First-principles data

MgGeP2 (I-42d) was studied in an optimally tuned hybrid (PBE-based, with a spin-orbit correction), where its calculated excess of the least direct gap over the band gap, by the optimally tuned hybrid equals 0.00 eV.

Within an optimally tuned hybrid (PBE-based, with a spin-orbit correction), Ga2Si2O7 (P21/c) is found to have a calculated excess of the least direct gap over the band gap, by the optimally tuned hybrid of 0.03 eV.

Within an optimally tuned hybrid (PBE-based, with a spin-orbit correction), BeCdS2 (I-42d) is found to have a calculated excess of the least direct gap over the band gap, by the optimally tuned hybrid of 0.00 eV.

Within an optimally tuned hybrid (PBE-based, with a spin-orbit correction), SnCuLa3Se7 (P63) is found to have a calculated excess of the least direct gap over the band gap, by the optimally tuned hybrid of 0.08 eV.